Calculated properties

r²SCAN gives ScBe2 (P6/mmm, #191) a density of 2.53 g/cm³, an energy above competing phases of 113 meV/atom, a cohesive energy of 3.93 eV/atom and a states at Fermi level of 0.48 per eV per atom.
r2SCAN, from the optical spectrum gives Sr8Ni7H24 (Pm-3m) a plasma energy of the free electrons of 3.47 eV.
r²SCAN gives MgHfAgB3 (R-3m, #166) a bulk modulus of 143 GPa.
r2SCAN+rVV10, for the best-conducting or the mean polarisation gives Bi2Hg4TaF12 (P1) (wavelength: 633, thickness: 10) an energy of the lowest plasmon for the best-conducting or the mean polarisation of 3.37 eV.